Simulation summary

When initially bare Cu(100), after adsorbing 1.0 H per nm² (1.01 nm² cell) is calculated with r2SCAN+rVV10 (remark: from a provisional projection), the mean H-Cu ICOHP for added H bonded to 4 Cu is -0.95 eV and the average H–Cu ICOBI of added H atoms coordinated to 4 Cu is 0.12.